DFT (PBE) run on HfRhSi (space group Pnma, No. 62) finished: energy of formation = -1.06 eV/atom